Simulation summary

Compound & Symmetry & Case & Method & Remark & Substitutional energy [eV] \\
\hline
CrLi2NaO4 & I-42m, #121 & calcium dopant on a sodium site, 1 in 4 & r²SCAN & doubtful & -2.52 \\
La3Sn3Y2 & P63/mcm, #193 & indium dopant on a tin site, 1 in 12 & GGA-PBEsol & - & 0.94 \\
CaSnO3 & R-3 & Ir substituting for Ca, 1 in 8 & MS-PBEl & doubtful: it includes the strain energy of another functional's geometry & 9.23 \\
Bi3Sr5 & P63/mcm, #193 & barium dopant on a strontium site (3-fold site), 1 in 20 & r²SCAN & - & 0.00 \\
6R-S2Ta & - & palladium dopant on a tantalum site (site 1 of 2), 1 in 8 & SevenNet-0 (machine-learned potential) & doubtful: it includes the strain energy of another functional's geometry & 2.14 \\
HfSe3 & P21/m, #11 & copper dopant on a hafnium site, 1 in 8 & GGA-PBEsol & doubtful: it includes the strain energy of another functional's geometry & 5.15 \\
D022 NbPd3 & I4/mmm & Ta substituting for Nb, 1 in 9 & LDA & doubtful: it includes the strain energy of another functional's geometry & -0.25 \\
SrPt4P6 & C2/c & Y substituting for Sr, 1 in 4 & GGA-PBEsol & - & -0.09 \\
B2 AlIr & - & palladium dopant on an iridium site, 1 in 16 & rev-vdW-DF2 & - & 0.49 \\
B2Rh5Sc2Zn & P4/mbm, #127 & selenium dopant on a boron site, 1 in 8 & r2SCAN+SOC & doubtful: it includes the strain energy of another functional's geometry & 1.79 \\
SSb3Sc5 & P-31m, #162 & nitrogen dopant on a sulfur site, 1 in 6 & PET-OMat-S (machine-learned potential) & - & 0.59 \\
Pb3SSe3Sn & Pmm2, #25 & phosphorus dopant on a selenium site (site 2 of 3), 1 in 12 & r²SCAN & doubtful: the cells may differ in a second way, such as a distortion that only some of them made, so their differences needn't come from the stated change & 1.42 \\
BaPtSr & F-43m, #216 & palladium dopant on a platinum site, 1 in 8 & GGA-PBEsol & - & 0.63 \\
Co2Al5 & P63/mmc & Ti substituting for Al (next to 6 Al and 6 Co), 1 in 20 & GGA-PBEsol & - & 0.22 \\
AlAu2Ca & R-3m, #166 & magnesium dopant on a calcium site, 1 in 8 & PET-MAD-S 1.6 (machine-learned potential) & - & 1.33 \\
As4Cd2Ge & Pnma, #62 & antimony dopant on a germanium site, 1 in 4 & SevenNet-l3i5 (machine-learned potential) & - & 0.49 \\